DFT results

Task: estimate the PET-MAD-S 1.6 (machine-learned potential) result for tetragonal Nb2Ge (P4/nmm) (remark: without LO-TO splitting).
Answer: highest zone-center phonon 292 cm-1